{"formula": "Ni2CoSe4", "sg": "Imma", "xc": "DFT (r2SCAN)", "plasma frequency [eV]": 3.03, "rms Fermi velocity [×10⁵ m/s]": 3.84, "resistivity times mean free path [×10⁻¹⁶ Ω m²]": 21.6, "lowest plasma frequency [eV]": 2.98, "highest plasma frequency [eV]": 3.11, "resistivity times mean free path along best axis [×10⁻¹⁶ Ω m²]": 21.1}
{"formula": "Mn5Sb4", "sg": "I4/m", "xc": "DFT (r2SCAN)", "bulk modulus [GPa]": 41}
{"formula": "Ba3P3N7", "sg": "P2/c", "xc": "DFT (r2SCAN)", "distance to the next valence band [eV]": 0.00}
{"formula": "Au7Ga3", "sg": "P6_3mc", "xc": "DFT (r2SCAN)", "plasma frequency [eV]": 4.89, "rms Fermi velocity [×10⁵ m/s]": 7.79, "resistivity times mean free path [×10⁻¹⁶ Ω m²]": 17.8, "lowest plasma frequency [eV]": 4.13, "highest plasma frequency [eV]": 5.22, "resistivity times mean free path along best axis [×10⁻¹⁶ Ω m²]": 15.6}
{"formula": "La2HfN2S2", "sg": "I4/mmm", "xc": "hybrid DFT (HSE06)", "calculated band gap [eV]": 1.79}
{"formula": "VW4Mo", "sg": "P-3m1", "xc": "DFT (r2SCAN)", "mean Bader charge (V) [e]": 0.87, "mean Bader charge (W) [e]": -0.22, "mean Bader charge (Mo) [e]": 0.02}
{"formula": "TiCrAg", "sg": "P4/nmm", "xc": "DFT (r2SCAN)", "energy of formation [eV/atom]": 0.01}
{"formula": "NbMnGaC", "sg": "P-3m1", "xc": "DFT (r2SCAN)", "reflectance (450 nm) [%]": 48, "reflectance (550 nm) [%]": 50, "reflectance (633 nm) [%]": 52, "reflectance (650 nm) [%]": 51}
{"formula": "Ba4PdTaO8", "sg": "Cmmm", "xc": "DFT (r2SCAN)", "volume [Å³/atom]": 16.1}
{"formula": "Li2PbTeO6", "sg": "Pnn2", "xc": "hybrid DFT (HSE06)", "calculated least direct gap [eV]": 3.11, "calculated band gap with spin-orbit coupling [eV]": 3.10, "calculated least direct gap with spin-orbit coupling [eV]": 3.13}
{"formula": "Ca3LaP3", "sg": "P2_13", "xc": "hybrid DFT (HSE06)", "calculated least direct gap [eV]": 1.89, "calculated band gap with spin-orbit coupling [eV]": 1.87}
{"formula": "C20H22Cl2N2O6PdS2", "sg": "P-1", "xc": "r2SCAN+rVV10", "mean Bader charge (N) [e]": 0.36, "mean Bader charge (H) [e]": 0.11, "mean Bader charge (Pd) [e]": 0.51, "mean Bader charge (C) [e]": 0.05, "mean Bader charge (O) [e]": -0.73, "mean Bader charge (S) [e]": 0.43}